Simulation summary

compound; case; theory; remark; ground-state QTAIM charge of O [e]; Q_Bader of O (final state, incl. core-hole charge) [e]
clean m-HfO2(-111); "surface O atom (bonded to 2 Hf, and to Si of the adsorbate; level with the adsorbate-free surface's top heavy atom) beside intact adsorbed SiH4, coverage 0.76 per nm²"; r2SCAN on r2SCAN+rVV10 geometries; at best metastable, as a reacted form is lower; -1.45; -0.87